Simulation summary

wurtzite AlN (space group P63mc), B on Al's site next to Ga on Al's site, charge +1, spin 1/2, about C1 symmetry, nucleus: N with 3 Al at 1.88 to 1.90 Å, with the most spin by DD-PBE0 on HSE06 geometries → isotropic hyperfine parameter A_iso of ¹⁴N 24.0 MHz, dipolar hyperfine coupling T of ¹⁴N (A∥ = A_iso + 2T) 36.9 MHz, e²Qq/h (¹⁴N) 5.87 MHz, atomic spin population (Voronoi partitioning) 0.812 electrons